We ran PET-OMAD-S (machine-learned potential) on C54 TiGe<sub>2</sub> (under uniaxial strain of -1.5% in the [001] direction) and found that its lowest optical phonon at the zone centre (negative if imaginary) is 105.0 cm⁻¹.
We ran HSE06+D3(BJ) on Hf<sub>2</sub>TiSe<sub>6</sub> in R-3, #148 (-3% (0001) biaxial strain) and found that its density of states within about 0.2 eV of the Fermi level is 0.043 states/eV per atom, its energy relative to the unstrained cell is 21.21 meV/atom and its mean in-plane stress, positive in tension is -5.161 GPa.
We ran HSE06+D3 on HgTeSeS in C2/m, #12 (remark: doubtful: the cell and its end members may not have kept one structure) and found that its energy of mixing from HgTeSe2 and HgTeS2 in the C2/m structure is 3.722 meV/atom.
We ran r2SCAN meta-GGA on GaN in R3m, #160 and found that its lowest optical phonon at the zone centre (negative if imaginary) is 90.29 cm⁻¹, its mean electronic relative permittivity is 5.478, its long-wavelength refractive index (mean over directions) is 2.341 and its birefringence (extraordinary less ordinary index) is 0.015. In experiments on GaN (P63mc), the electronic permittivity is 5.47 (from refractive index squared) and the refractive index is 2.32 (at 1550 nm).